Computed values

HSEsol gives InSc2N3 (P-3m1, No. 164) (-1% isotropic strain within the (10-10) plane) a theoretical energy band gap of 1.8 eV. hybrid DFT (HSE06) predicts that zincblende zinc sulfide has a theoretical energy band gap of 3.5 eV. In experiments on ZnS (F-43m), the band gap is 3.6 eV (β, 0 K).